antipolar orthorhombic (Pbca) HfO2, clamped to the polar phase's (011) plane at +1% biaxial strain, in its own lowest orientation by r2SCAN (remark: not checked against measurements) → energy relative to the polar orthorhombic Pca2_1 film -9.3 meV per formula unit